Calculated properties

Ta at the (112̄2)[11̄00] symmetric tilt grain boundary of hcp Ru, 1 solute atom per 0.95 nm² by r2SCAN meta-GGA (remark: only its sign was checked against measurements; the host has moments that may be an artifact) -> Rice-Wang change in work of separation per solute atom, solute at its most stable site on either fracture surface (negative if embrittling) -0.06 eV, change in work of separation per area, solute in the most favourable surface site on either side of the fracture -0.01 J/m^2
Zn at the Σ13 (320)[001] symmetric tilt grain boundary in fcc Cu, one solute atom per 0.69 nm² by r2SCAN meta-GGA (remark: only its sign was checked against measurements) -> change in ideal work of separation per segregant atom, Rice-Wang thermodynamic model, segregant remaining at its as-fractured site (negative if embrittling) -0.13 eV, change in the Griffith work of interfacial separation due to the solute (solute left at the site where cleavage finds it) -0.03 J/m^2
W at the Σ11 (332)[11̄0] STGB in bcc Mo, 1 solute atom per 0.93 nm² by RPBE (remark: only its sign in r2SCAN was checked against measurements) -> Rice-Wang change in work of separation per solute atom, solute at its most stable site on either fracture surface (negative if embrittling) 0.00 eV
H solute at the Σ7(321)[1̄11] STGB of fcc Rh, 1 solute atom per 0.81 nm² by r2SCAN meta-GGA (remark: only its sign was checked against measurements; the host has moments that may be an artifact) -> change in ideal work of separation per segregant atom, Rice-Wang thermodynamic model, segregant remaining at its as-fractured site (negative if embrittling) -0.53 eV, change in the Griffith work of interfacial separation due to the solute (solute left at the site where cleavage finds it) -0.10 J/m^2
interstitial O at the Σ7 (321)[-111] symmetric tilt grain boundary in CsCl-type RuAl, 1 solute atom per 1.00 nm² by DFT (PBEsol) (remark: not checked against measurements) -> Rice-Wang change in work of separation per solute atom, solute at its most stable site on either fracture surface (negative if embrittling) -1.46 eV
H segregated at the Σ9 (221)[11̄0] symmetric tilt grain boundary in fcc Ir, 1 solute atom per 0.89 nm² by DFT (PBEsol) (remark: only its sign in r2SCAN was checked against measurements) -> change in ideal work of separation per segregant atom, Rice-Wang thermodynamic model, segregant remaining at its as-fractured site (negative if embrittling) -0.66 eV
Ti at the coincidence boundary between Cu (111) and 3C-SiC (1̄1̄1̄) terminated by C, solute coverage 1 atom per 0.72 nm², 13:9 coincidence cell, 13.9° rotation, SiC strained -1.4% and -1.4% by RPBE (remark: the same calculation in r2SCAN missed its lab check; an idealized interface, with no sites tried inside the SiC; includes a transfer of charge that parted faces wouldn't have) -> free-surface minus interface segregation energy per solute atom (Rice-Wang, negative = embrittling), with the solute on the SiC fracture surface -1.11 eV